DFT results

- W(110)–amorphous SiO2–W(110) junction with O added at an areal density of 1.8 nm⁻², W atom (bonded to 1 O at 2.48 Å, 1 Si at 2.53 Å and 9 W at 2.74 to 3.27 Å; in the electrode's outer plane) in a stack: PBEsol ΔSCF on r2SCAN geometries (remark: atoms' shifts narrowly missed their lab check; one small model of the interface; the stack has a lower, rebuilt form) Fermi-level-referenced W 4f7/2 binding energy (calibrated with one measured line) 31.15 eV, ΔE_B(W 4f) relative to the mean line inside the electrode 0.00 eV, initial-state contribution to the W 4f core-level shift relative to the mean line inside the electrode 0.14 eV, screening part of the W 4f XPS chemical shift, measured from the mean peak position inside the electrode -0.14 eV
- W(110) (clean surface), surface W atom (bonded to 10 W, and to Cl of the adsorbate; level with the adsorbate-free surface's top heavy atom; one of 2 alike) beside reacted MoO2Cl2 (split into ClMoO2 (on W) and Cl (on W)), 0.88 nm⁻² coverage: PBEsol ΔSCF on r2SCAN+rVV10 geometries (remark: its lab check passed, but had no case like this; other products may be lower) W 4f7/2 XPS peak position on a Fermi-referenced binding-energy scale calibrated with one measured line 31.23 eV, E_B(W 4f7/2) − E_B(substrate W 4f7/2) -0.16 eV
- bare WC(0001), ending in W: r2SCAN ΔSCF on r2SCAN+rVV10 geometries (remark: its lab check passed, but had no case like this; its calibration, in a metal, may not carry over) E_B(W 4f7/2) in the bulk (interior line, E_F = 0, calibrated to one experimental peak) 31.37 eV
- AlN(10-10) with one NH2 adsorbed at each top-layer Al site and one H at each top-layer N site, W atom (in F5W; bonded to 5 F, and to N of the surface) of the adsorbed product of the step N-H* + WF6 → N-WF5* + HF, 1.08 nm⁻² coverage: PBEsol ΔSCF on r2SCAN+rVV10 geometries (remark: its lab check passed, but had no case like this; its calibration, in a metal, may not carry over; the product may have lower forms; less sure, as electrons probably drifted into a level that the hole pulls down; functionals disagree widely; less sure for a transition metal in a compound) W 4f7/2 XPS peak position on a binding-energy scale zeroed at the adsorbate-free surface's vacuum level and calibrated with one measured line 38.93 eV
- W(110)/amorphous HfO2/W(110) stack, W atom (bonded to 2 O at 2.18 to 2.22 Å and 10 W at 2.65 to 3.32 Å; in the electrode's outer plane) in a stack: PBEsol ΔSCF on r2SCAN geometries (remark: atoms' shifts narrowly missed their lab check; one small model of the interface; the stack has a lower, rebuilt form) Fermi-level-referenced W 4f7/2 binding energy (calibrated with one measured line) 31.50 eV, ΔE_B(W 4f) relative to the mean line inside the electrode 0.36 eV, initial-state contribution to the W 4f core-level shift relative to the mean line inside the electrode 0.50 eV, screening part of the W 4f XPS chemical shift, measured from the mean peak position inside the electrode -0.14 eV
- amorphous Si3N4 (NH2: 4.3 nm⁻², NH: 4.3 nm⁻²), W atom (in C6O6W; bonded to 6 C) of reacted W(CO)6 (inserted into a surface Si-N bond), 0.86 nm⁻² coverage: HSE06 ΔSCF on r2SCAN+rVV10 geometries (remark: its lab check passed, but had no case like this; one small patch, and a learned potential made the glass; the surface is metastable, as it has a lower form; its calibration, in a metal, may not carry over; other products may be lower; less sure for a transition metal in a compound) W 4f7/2 XPS peak position on a binding-energy scale zeroed at the adsorbate-free surface's vacuum level and calibrated with one measured line 35.01 eV
- amorphous InGa3Zn2O8 with an amorphous Al2O3 overlayer, added W atom (bonded to 5 O at 1.78 to 1.94 Å; 2.3 Å into the amorphous InGa3Zn2O8 from the interface) at W on Ga's site with added H (charge +4; 2.8 Å into the amorphous InGa3Zn2O8 from the interface) in a stack: r2SCAN ΔSCF on HSE06 geometries (remark: atoms' shifts narrowly missed their lab check; one small model of the interface; includes a wider rearrangement of the stack; a lower structure may be missing; a final state kept from drawing electrons into an empty level) W 4f7/2 photoelectron binding energy E_b (from the a-InGa3Zn2O8 valence-band top, scale anchored to one experimental line) 33.84 eV
- clean RuAl(110) surface, W atom (bonded to 6 Cl) of intact adsorbed WCl6, 1.00 nm⁻² coverage: RPBE ΔSCF on r2SCAN+rVV10 geometries (remark: its lab check passed, but had no case like this; its calibration, in a metal, may not carry over; at best metastable, as a reacted form is lower; less sure for a transition metal in a compound) W 4f7/2 XPS peak position on a Fermi-referenced binding-energy scale calibrated with one measured line 32.62 eV
- W(110)–amorphous Al2O3–W(110) junction with O added at an areal density of 6.2 nm⁻², W atom (bonded to 13 W at 2.71 to 3.23 Å and 1 Al at 2.73 Å; bonded to the added Al; 2.2 Å into the electrode from the electrode's outer plane) at Al on W's site (in the electrode's outer plane) in a stack: r2SCAN ΔSCF (remark: atoms' shifts narrowly missed their lab check; one small model of the interface; the stack has a lower, rebuilt form; includes a wider rearrangement of the stack) Fermi-level-referenced W 4f7/2 binding energy (calibrated with one measured line) 30.98 eV, W 4f core-electron binding energy (CEBE) minus its mean inside the electrode without the defect -0.13 eV
- W(001)/orthorhombic Hf0.5Zr0.5O2/W(001) stack with 6.0 extra O atoms per nm², W atom (bonded to 2 O at 2.04 to 2.07 Å and 6 W at 2.64 to 3.12 Å; in the electrode's outer plane that the polarization points towards) in a stack: LAK ΔSCF on r2SCAN geometries (remark: atoms' shifts narrowly missed their lab check; one small model of the interface; the stack has a lower, rebuilt form) Fermi-level-referenced W 4f7/2 binding energy (calibrated with one measured line) 31.38 eV, ΔE_B(W 4f) relative to the mean line inside the electrode 0.35 eV
- p(2×1)-O/Mo(110) (0.5 ML, threefold hollow), W atom (bonded to 6 F, and to O of the surface) of intact adsorbed WF6, 0.89 nm⁻² coverage: PBEsol ΔSCF on r2SCAN+rVV10 geometries (remark: its lab check passed, but had no case like this; its calibration, in a metal, may not carry over; less sure for a transition metal in a compound) W 4f7/2 XPS peak position on a Fermi-referenced binding-energy scale calibrated with one measured line 34.78 eV
- Ru(0001) (clean surface), W atom (in Cl3W; bonded to 3 Cl, and to 3 Ru of the surface) of reacted WCl5 (split into Cl3W (on Ru) and 2 × Cl (on Ru)), 0.99 nm⁻² coverage: r2SCAN ΔSCF on r2SCAN+rVV10 geometries (remark: its lab check passed, but had no case like this; its calibration, in a metal, may not carry over; other products may be lower; less sure for a transition metal in a compound) W 4f7/2 XPS peak position on a Fermi-referenced binding-energy scale calibrated with one measured line 32.06 eV
- (101) surface of α-cristobalite SiO2 with a single-silanol density of 4.9 nm⁻², W atom (in F4HW; bonded to H and 4 F, and to 2 O of the surface) of the adsorbed product of the step O-WF5* + Si2H6 → O-WHF4* + SiH2(SiH3)F (earlier: WF6 binds at O-H and loses F as HF), 0.61 nm⁻² coverage: PBEsol ΔSCF on r2SCAN+rVV10 geometries (remark: its lab check passed, but had no case like this; its calibration, in a metal, may not carry over; the product may have lower forms; less sure, as electrons probably drifted into a level that the hole pulls down; functionals disagree widely; less sure for a transition metal in a compound) W 4f7/2 XPS peak position on a binding-energy scale zeroed at the adsorbate-free surface's vacuum level and calibrated with one measured line 42.10 eV
- pristine (001) facet of m-HfO2, W atom (in F5W; bonded to 5 F, and to O of the surface) of reacted WF6 (split into F5OW (with O from the slab, on Hf) and F (on Hf)), 0.95 nm⁻² coverage: PBEsol ΔSCF on r2SCAN+rVV10 geometries (remark: its lab check passed, but had no case like this; the surface is metastable, as it has a lower form; its calibration, in a metal, may not carry over; other products may be lower; less sure, as electrons probably drifted into a level that the hole pulls down; functionals disagree widely; less sure for a transition metal in a compound) W 4f7/2 XPS peak position on a binding-energy scale zeroed at the adsorbate-free surface's vacuum level and calibrated with one measured line 42.22 eV
- CoSi2(111) (bare, Si-Co-Si termination), W atom (bonded to 6 C, and to Si of the surface) of intact adsorbed W(CO)6, 0.91 nm⁻² coverage: r2SCAN ΔSCF on r2SCAN+rVV10 geometries (remark: its lab check passed, but had no case like this; partly dissociated, with a bond stretched by over 18%; its calibration, in a metal, may not carry over; at best metastable, as a reacted form is lower; less sure for a transition metal in a compound) W 4f7/2 XPS peak position on a Fermi-referenced binding-energy scale calibrated with one measured line 31.40 eV